monoclinic zirconium(IV) oxide (No. 14), C_Zr, neutral charge state, relaxed off-site C, interstitial-vacancy-like configuration; DFT-PBEsol; minimum carbon–zirconium separation within the combined coordination environment of C and its starting site 2.59 Å; C–Zr bond-stretching force constant (closest Zr atom among the neighbours of C and of its original site) 7.5 eV/Å²; distance r(C–O) to the 5th nearest O (counting atoms neighbouring C or its site before relaxation) 3.12 Å; C–O bond-stretching force constant (5th closest O atom among the neighbours of C and of its original site) -0.9 eV/Å²; distance r(C–O) to the 6th nearest O (counting atoms neighbouring C or its site before relaxation) 3.26 Å; C–O bond-stretching force constant (6th closest O atom among the neighbours of C and of its original site) -0.9 eV/Å²